Formula & Symmetry & Method & Result \\
\hline
Sr3Bi5 & Fdd2 & r2SCAN+rVV10 & average Bader charge of Sr 1.39 e; average Bader charge of Bi -0.83 e \\
Y2ScFe9 & R-3m & r2SCAN meta-GGA & elastic stiffness C11 181 GPa; elastic stiffness C12 82.1 GPa; elastic stiffness C13 67.4 GPa; elastic stiffness C33 224 GPa; elastic stiffness C44 44.2 GPa; elastic stiffness C14 5.0 GPa \\